crystal; functional; remark; result
tetragonal CdSiAs2(110) with a tetragonal ZnGeAs2(110) overlayer; r2SCAN+rVV10; -; "work of separation 1.62 J/m²; shortest distance across 2.37 Å; interface dipole 0.15 eV"
Au(001) on IrO2(101) (rutile structure); r2SCAN+rVV10; -; "work of separation 1.48 J/m²; work of adhesion (at most twice the metal's surface energy) 1.48 J/m²; contact angle 86 degrees; spacing 1.85 Å"
rhombohedral Sr2NBr(10-14) with an orthorhombic Sr2Ta2O7(010) overlayer; r2SCAN+rVV10; -; "work of separation 0.91 J/m²; shortest distance across 2.50 Å; interface dipole 0.31 eV"
tetragonal TmOI(001) with an orthorhombic YCuS2(101) overlayer; r2SCAN+rVV10; -; "work of separation 0.25 J/m²; shortest distance across 3.18 Å; interface dipole 0.49 eV"
C2/m NbSb2(20-1) on Fm-3m Cu(110); r2SCAN+rVV10; -; "work of separation 2.26 J/m²; shortest distance across 2.47 Å; contact potential 0.28 eV"
orthorhombic SnS(100) with an enargite-type Cu3PSe4(010) overlayer; r2SCAN+rVV10; -; "work of separation 0.32 J/m²; shortest distance across 2.74 Å; interface dipole 0.25 eV"
orthorhombic MoO3(100) with a cubic BeSe(110) overlayer; r2SCAN+rVV10; -; "work of separation 0.51 J/m²; shortest distance across 1.61 Å; interface dipole -0.45 eV"
tetragonal InGaP2(100) [zincblende (110)] with a monoclinic Nb2O5(001) overlayer; r2SCAN+rVV10; -; "work of separation 0.56 J/m²; shortest distance across 1.62 Å; interface dipole 0.12 eV"
K(110)/Sn-ended CaSnO3(010) (orthorhombic perovskite type) interface; r2SCAN+rVV10; this method failed its lab check; "work of separation 1.26 J/m²; work of adhesion (at most twice the metal's surface energy) 0.26 J/m²; contact angle 0 degrees"
trigonal Er2O2Se(0001) with a cubic MgSe2(100) overlayer; r2SCAN+rVV10; -; "work of separation 0.42 J/m²; shortest distance across 2.53 Å; interface dipole 0.14 eV"
tetragonal SrO2(001) with a tetragonal PdHg(101) overlayer; r2SCAN+rVV10; this method failed a lab check: work of separation; work of separation 0.60 J/m²
rock-salt ThSe(100) with a cubic Nb3Pt(100) overlayer; r2SCAN+rVV10; -; "work of separation 2.57 J/m²; shortest distance across 2.56 Å; contact potential 1.71 eV"
cubic Nb3Pt(111) with a rhombohedral Sb(0001) overlayer; r2SCAN+rVV10; -; "work of separation 2.45 J/m²; shortest distance across 2.85 Å; contact potential 0.15 eV"
wurtz-stannite AgCd2GaS4(100) with a tetragonal Ta2Se(001) overlayer; r2SCAN+rVV10; this method failed a lab check: work of separation; work of separation 0.33 J/m²
rhombohedral SrCN2(01-12) with an orthorhombic LaRh(010) overlayer; r2SCAN+rVV10; this method failed a lab check: work of separation; work of separation 0.86 J/m²
orthorhombic BeSiN2(100) with an anti-Ruddlesden-Popper Ca4P2O(001) overlayer; r2SCAN+rVV10; -; "work of separation 2.28 J/m²; shortest distance across 2.20 Å; interface dipole -1.99 eV"